Calculated properties

InAlO3 [R3c], +1% biaxial strain in the (10-10) plane, other dimensions held | r2SCAN | calculated E_g^dir: 2.794 eV
NiO [R-3m] | r2SCAN | largest local spin magnetic moment μ_spin: 1.560 μ_B; vs measured: ordered moment = 2 μB (rhombohedral, for Ni, neutron diffraction)